formula, case, method, remark, ΔE_diss(0 K) [eV]
gas-phase dissociation AsH2(hmds) → AsH2 + hmds, hmds: bis(trimethylsilyl)amido, r²SCAN-D4//ωB97X-D3(BJ), not checked against measurements, 2.64
gas-phase dissociation SbCl2(OtBu) → SbCl(OtBu) + Cl, -, PBE0-D3(BJ)//ωB97X-D3(BJ), not checked against measurements, 3.49
gas-phase dissociation MnCp(CO)(OH2) → MnCp(CO) + H2O, -, PBE0-D3(BJ)//ωB97X-D3(BJ), not checked against measurements; a ground state's spin is unsure, 0.24
bond scission in a free TiF4(PH3) molecule to form TiF4 and PH3, -, CCSD(T)//ωB97X-D3(BJ), not checked against measurements; some of this molecule's thresholds have a large triples correction, 0.23
gas-phase dissociation Te(NH2)(OtBu) → Te(OtBu) + NH2, -, r²SCAN-D4//ωB97X-D3(BJ), not checked against measurements, 2.24
gas-phase dissociation AsMe2(NHtBu) → AsMe(NHtBu) + CH3, -, B2GP-PLYP-D3(BJ)//ωB97X-D3(BJ), not checked against measurements, 2.53
"gas-phase F-atom elimination from NbF5(thf), leaving NbF4(thf)", thf: tetrahydrofuran, PBE0-D3(BJ)//ωB97X-D3(BJ), not checked against measurements, 5.29
gas-phase dissociation CrCp(NH2) → Cr(NH2) + Cp, -, B2GP-PLYP-D3(BJ)//ωB97X-D3(BJ), not checked against measurements, 3.61